{"formula": "tetragonal Al₂BaTe₄", "sg": "P4/nbm, #125", "xc": "AFQMC on cohesion (with the RPA's size correction)", "cohesive energy from auxiliary-field quantum Monte Carlo [eV per atom]": 3.74, "correlation fraction of the cohesive energy (E_coh^corr/E_coh) [%]": 37}
{"formula": "trigonal Be₂MgN₂", "sg": "P3̄m1, #164", "xc": "AFQMC on cohesion (with the RPA's size correction)", "cohesive energy from auxiliary-field quantum Monte Carlo [eV per atom]": 4.89, "correlation fraction of the cohesive energy (E_coh^corr/E_coh) [%]": 33}